Formula, Space group, System, Method, Remark, Result
tetragonal Au12AgZn3, No. 123, "neutral native Au interstitial (Au_i), simulation box of 32 atoms", r2SCAN meta-GGA, doubtful, DOS near EF (about ±0.4 eV) 0.255 states/eV per atom
trigonal Ba3CaRu2O9, No. 164, -, HSE12s, -, DOS near EF (about ±0.4 eV) 0.360 states/eV per atom
tetragonal HfPt9Zn2, No. 123, "Pd dopant on a Pt site (Pd_Pt) (site 3 of 4), 1 of 18 replaced", HSE06 hybrid DFT, -, DOS near EF (about ±0.4 eV) 0.538 states/eV per atom
Ag4BiSb, F-43m, "Si substituting for Bi, 1 in 4", r2SCAN meta-GGA, -, DOS near EF (about ±0.4 eV) 0.396 states/eV per atom
tetragonal WCo2Ni, No. 123, "Ag dopant on a Ni site (Ag_Ni), 1 of 8 replaced", rev-vdW-DF2, "doubtful: the average over energy may be far from the value at the Fermi level itself, and can even change the other way", DOS near EF (about ±0.4 eV) 0.917 states/eV per atom
Ag4Al3, Immm, -, HSE06 hybrid DFT, -, DOS near EF (about ±0.4 eV) 0.229 states/eV per atom
rhombohedral Zr4O, No. 148, "neutral native Zr interstitial (Zr_i), simulation box of 30 atoms", HSE06 hybrid DFT, -, DOS near EF (about ±0.4 eV) 0.476 states/eV per atom
TiCrCo2, P4/mmm, "neutral Cr vacancy, 32-atom cell", r2SCAN meta-GGA, doubtful, DOS near EF (about ±0.4 eV) 0.511 states/eV per atom; degree of spin polarisation around EF 46.98 %; net spin magnetisation per cell 27.53 μ_B; largest local magnetic moment (spin contribution) 2.483 μ_B
trigonal Nb3V2C2N3, No. 156, -, HSE06 hybrid DFT, -, DOS near EF (about ±0.4 eV) 0.380 states/eV per atom
tetragonal FeCoGa, No. 107, "neutral Fe-on-Co antisite defect (Fe_Co), simulation box of 27 atoms", DFT (PBEsol), -, DOS near EF (about ±0.4 eV) 0.737 states/eV per atom; degree of spin polarisation around EF -37.64 %; net spin magnetisation per cell 31.28 μ_B; largest local magnetic moment (spin contribution) 2.248 μ_B
Zr3TaC2N2, R-3m, -, MGGAC, -, DOS near EF (about ±0.4 eV) 0.289 states/eV per atom
orthorhombic WRh5, No. 38, -, BEEF-vdW, -, DOS near EF (about ±0.4 eV) 1.077 states/eV per atom
tetragonal IrRu8, No. 139, -, HSE06 hybrid DFT, -, DOS near EF (about ±0.4 eV) 0.814 states/eV per atom
orthorhombic Pd5Te, No. 65, -, HISS, -, DOS near EF (about ±0.4 eV) 0.417 states/eV per atom
TaMoTe4, -, "Bi dopant on a Te site (Bi_Te) (site 2 of 4) in a sheet, 1 of 24 replaced", optPBE-vdW, -, DOS near EF (about ±0.4 eV) 0.423 states/eV per atom
La2Pt4Ga3Si, C222, "Ge substituting for Ga (5-fold site), 1 in 9", DFT (PBEsol), -, DOS near EF (about ±0.4 eV) 0.538 states/eV per atom
tetragonal WPt14Pd, No. 123, -, r2SCAN meta-GGA, -, DOS near EF (about ±0.4 eV) 1.148 states/eV per atom
TiFe4Au, F-43m, -, MS-B86bl, doubtful, DOS near EF (about ±0.4 eV) 0.795 states/eV per atom; degree of spin polarisation around EF -47.81 %; largest local magnetic moment (spin contribution) 2.468 μ_B
Co6HfSi4, P-6m2, -, AM05, -, DOS near EF (about ±0.4 eV) 0.623 states/eV per atom
Ag2TeSe4, Pbam, "Sb substituting for Se (2-fold site), 1 in 16", r2SCAN+SOC, "doubtful: the cells may differ in a second way, such as a distortion that only some of them made, so their differences needn't come from the stated change", DOS near EF (about ±0.4 eV) 0.394 states/eV per atom
trigonal Co2AlSi2, No. 164, "Mn dopant on an Al site (Mn_Al), 1 of 6 replaced", HSE06 hybrid DFT, -, DOS near EF (about ±0.4 eV) 0.237 states/eV per atom; degree of spin polarisation around EF -8.71 %; net spin magnetisation per cell 4.277 μ_B; largest local magnetic moment (spin contribution) 3.807 μ_B
trigonal AuCuSn2, No. 156, -, DFT (PBEsol), -, DOS near EF (about ±0.4 eV) 0.344 states/eV per atom
eta-Mn3N2, -, "vanadium dopant on a Mn site (5-fold site), with 6.67% vanadium", r2SCAN meta-GGA, not the ground state; doubtful, DOS near EF (about ±0.4 eV) 0.472 states/eV per atom; degree of spin polarisation around EF -3.05 %; net spin magnetisation per cell 46.19 μ_B; largest local magnetic moment (spin contribution) 3.282 μ_B
Hf5TiC6, P4/mmm, "Y substituting for Hf (site 3 of 3), 1 in 20", r2SCAN+SOC, -, DOS near EF (about ±0.4 eV) 0.135 states/eV per atom
orthorhombic Y2Cu4AlGe3, No. 21, "Sb dopant on a Ge site (Sb_Ge) (5-fold site), 1 of 9 replaced", HSE06 hybrid DFT, -, DOS near EF (about ±0.4 eV) 0.252 states/eV per atom
orthorhombic Al5Ge, No. 65, -, r2SCAN+rVV10, -, DOS near EF (about ±0.4 eV) 0.382 states/eV per atom
rhombohedral Pd3NiSb8, No. 148, -, r2SCAN meta-GGA, -, DOS near EF (about ±0.4 eV) 0.327 states/eV per atom
monoclinic Pd6AuSb2, No. 12, "neutral Sb vacancy (V_Sb), simulation box of 36 atoms", r2SCAN meta-GGA, -, DOS near EF (about ±0.4 eV) 0.427 states/eV per atom
orthorhombic FeCoNi5Pt, No. 71, -, DFT (PBEsol), -, DOS near EF (about ±0.4 eV) 1.167 states/eV per atom; degree of spin polarisation around EF -65.00 %; shear modulus (VRH average) 113.2 GPa; E_VRH 292.6 GPa; max. Γ phonon freq. (computed cell) 299.7 cm^-1; largest local magnetic moment (spin contribution) 2.896 μ_B
Hf3Ir5B2, P4/mbm, "Co substituting for Ir (4-fold site), 1 in 20", DFT (PBEsol), -, DOS near EF (about ±0.4 eV) 0.333 states/eV per atom
tetragonal Ba2TiMoO6, No. 139, "neutral O vacancy (V_O), simulation box of 30 atoms", HSE06 hybrid DFT, -, DOS near EF (about ±0.4 eV) 0.363 states/eV per atom
tetragonal MgSc2In, No. 123, -, r2SCAN meta-GGA, -, DOS near EF (about ±0.4 eV) 0.788 states/eV per atom